compound	case	theory	remark	result
clean Ru(0001) surface	reaction Ru(cymene)(chd) → Ru(cymene)* + chd* (Ru(cymene)(chd) = (1,3-cyclohexadiene)(p-cymene)ruthenium), 1.01 nm² periodic slab, gas held at 10 Pa	transition-state theory on r2SCAN+rVV10	this method missed its lab check on sticking probabilities; a higher saddle may lie on the way; crowded by its periodic images; the adsorbed molecule has a nearly broken bond	log10 of the net rate per site in s⁻¹ at 150 °C, for this reaction in the absence of competing ones 4.2; log10 of the net rate per site in s⁻¹ at 250 °C, for this reaction in the absence of competing ones 4.1; log10 of the net rate per site in s⁻¹ at 350 °C, for this reaction in the absence of competing ones 4.1; log10 of the net rate per site in s⁻¹ at 450 °C, for this reaction in the absence of competing ones 4.0
amorphous InGaZnO_x (In/Ga/Zn molar ratio 2/2/1)	Zn atom (bonded to 5 O; 3.96 Å from the defect) at interstitial H (charge -1; as H on metal; nearest metals Ga at 1.8 Å, In at 2.0 Å, In at 2.7 Å, In at 3.0 Å and Ga at 3.0 Å)	HSE06 on r2SCAN geometries	such values missed their lab check; a learned potential made the glass; usually not the lowest form at this charge; the sign means little, as η is near 1	⁶⁷Zn quadrupole coupling constant (C_Q) -10.0 MHz
polar orthorhombic (Pca21) HfO2 with Ti on 12.5% of the cation sites	(111) film at 0% biaxial strain, one quasi-random Hf28Ti4O64 cell	DFT (LDA)	not checked against measurements	ε_r^S (static, mean) 24.4; static dielectric constant normal to the film at fixed strain 24.5; mean optical dielectric constant 5.48; static dielectric tensor component ε_11 at fixed strain, with 1 along the long axis a 22.0; constant-strain static dielectric constant, b-axis component 27.3; static relative permittivity ε_r along the polar c-axis at constant strain 24.0
Ru-site Zr in amorphous Ru50Ta50	mean value over the sites sampled	PBEsol on r2SCAN geometries	the same calculation in r2SCAN missed its lab check; a learned potential made the glass; some hops differ from the host atom's; only 2 sites gave a value; sites were chosen for an easy hop of the host's atom	Q − Q_self for the vacancy hop, with Ru as the self-diffusing atom (barrier difference less binding) -1.04 eV